DFT results

At the AK13 level, Bi2O6S [C2/c, monoclinic] shows an average electron effective mass of 0.69 m_e.